orthorhombic TiSi (Pnma), Be_i diffusion, setting with b shortest and a longest by DFT (r2SCAN) => Bader atomic charge of beryllium in the transition-state configuration 1.09 e, magnetic moment of Be at the transition state 0.07 μB, saddle-point relaxation volume 12.6 Å3, shortest Be–Ti separation in the transition-state geometry 2.05 angstrom, shortest Be–Si separation in the transition-state geometry 2.07 angstrom